N5 Nb2 Ru2 Zr1 [No. 44] by DFT (PBE) -> E_f -0.52 eV per atom
ZnHgCl4 [P-4m2] by PBEsol+D3(BJ) (remark: doubtful: it includes the strain energy of another functional's geometry) -> E_f -0.93 eV per atom
Ca1 Pd5 Se1 [No. 123] by MACE-MPA-0 (machine-learned potential) -> E_f -0.43 eV per atom
Cr2 Mo1 Si6 [No. 21] by DFT (PBEsol) (remark: doubtful: it includes the strain energy of another functional's geometry) -> E_f -0.47 eV per atom
kagome iron monostannide by DFT (PBEsol) (remark: not the ground state) -> E_f -0.07 eV per atom
CoCd2 [Fddd] by PET-OMat-S (machine-learned potential) -> E_f 0.17 eV per atom
Co4 Hf1 Si4 Zr1 [No. 12] by DFT (PBEsol) -> E_f -0.87 eV per atom
rock-salt mercuric sulfide, initial space group R3m by PET-OMAD-S (machine-learned potential) (remark: doubtful: it includes the strain energy of another functional's geometry) -> E_f -0.07 eV per atom; vs lab value: HgS (phase not stated): formation enthalpy = -58.2 kJ/mol (298 K)
ordered Nb0.5Ta0.5Si [No. 25] by DFT (PBEsol) -> E_f -0.39 eV per atom
Al2 Ba1 O6 Sn1 [No. 123] by DFT-LDA (remark: doubtful: it includes the strain energy of another functional's geometry) -> E_f -2.69 eV per atom
Cu1 Sb2 Sn1 [No. 225] by MACE-MPA-0 (machine-learned potential) -> E_f 0.32 eV per atom
ordered InP0.25As0.75 [No. 215] by DFT (PBEsol) -> E_f -0.19 eV per atom
SnS2 (tin(IV) sulfide) [No. 194] by DFT-LDA -> E_f -0.21 eV per atom; vs lab value: SnS2 (P-3m1): formation enthalpy = -154 kJ/mol, or -0.532 eV/atom (298 K)
CaRu2PAs [I4mm] by TPSS (remark: doubtful: it includes the strain energy of another functional's geometry) -> E_f -0.74 eV per atom
C2 Si1 W1 [No. 160] by optB88-vdW -> E_f 0.22 eV per atom
ordered Zr0.5Hf0.5O2 [No. 115] by WC -> E_f -3.65 eV per atom
Heusler Ni2MgSn by r2SCAN meta-GGA (remark: doubtful: it includes the strain energy of another functional's geometry) -> E_f -0.25 eV per atom
Ge1 O2 Pb1 [No. 36] by DFT (PBE) -> E_f -1.08 eV per atom
Ag1 Sn2 [No. 191] by PET-OMAD-S (machine-learned potential) -> E_f 0.15 eV per atom
Ga1 Pb2 Pd3 [No. 166] by DFT (PBE) -> E_f -0.30 eV per atom
C1 Ge2 Pb3 [No. 156] by DFT-LDA -> E_f 0.80 eV per atom
Ge3C [P63mc] by DFT (PBE) -> E_f 0.56 eV per atom
HfMoCN [P3m1] by DFT (PBEsol) -> E_f -0.83 eV per atom
Ge1 In1 Li4 [No. 187] by PET-MAD-S 1.6 (machine-learned potential) -> E_f -0.26 eV per atom